formula	system	functional	remark	result
bare Si(100), with buckled dimers (p(2×2))	one impact of a neutral 25 eV Br atom, incident along the normal, on a line that passes 1.79 Å from Si at the top and 0.84 Å from Si 1.4 Å below the top, slab at 0 K	RPBE on r2SCAN geometries	not checked against measurements; a longer run might end differently; one trajectory, not a mean	residual energy change of the relaxed slab with the Br and everything it emitted, at rest, versus the pristine slab and the isolated projectile -1.10 eV
amorphous Al<sub>2</sub>O<sub>3</sub> bearing F, in a rearranged configuration	one impact of a neutral 15 eV Ar atom, incidence normal to the surface, impact site 0.1 Å from the uppermost Al atom, passing 0.84 Å from F sitting 1.3 Å above the top and 0.10 Å from Al sitting at the top, target at 0 K	r²SCAN	not checked against measurements; one trajectory, not a mean; a learned potential made the glass	net energy change of the relaxed slab plus any departed species at rest, relative to the pristine slab and the free projectile 1.37 eV
β-Si<sub>3</sub>N<sub>4</sub>(0001) with 6.0 NH<sub>2</sub> and 6.0 NH per nm², following addition of 5.3 HCl per nm²	one impact of a neutral 50 eV Ar atom, 0° incidence (along the normal), aimed 0.1 Å from the top Si atom, passing an H 4.1 Å above the top at 1.22 Å and another H 3.1 Å above the top at 0.33 Å, slab temperature 0 K	RPBE on r2SCAN geometries	not checked against measurements; a longer run might end differently; one trajectory, not a mean	residual energy change of the relaxed slab with the Ar and everything it emitted, at rest, versus the pristine slab and the isolated projectile 0.41 eV
fluorinated (-111) surface of monoclinic HfO<sub>2</sub> with 18.3 fluorine atoms per square nanometer	one impact of a neutral 25 eV F atom, incidence normal to the surface, impact site 0.1 Å from the uppermost Hf atom, passing 0.54 Å from F sitting 1.8 Å above the top and 0.10 Å from Hf sitting at the top, target at 0 K	r²SCAN	not checked against measurements; one trajectory, not a mean	residual energy change of the relaxed slab with the F and everything it emitted, at rest, versus the pristine slab and the isolated projectile 1.82 eV